Calculated properties

Task: estimate the RPBE result for tungsten incorporated on the nickel sublattice at the Σ5 (210) symmetric tilt grain boundary about [001] in CsCl-type NiAl (solute coverage 1.36 atoms/nm²) (remark: not checked against measurements).
Answer: most-stable-site segregation energy, bulk NiAl same-site reference, negative when bound -0.21 eV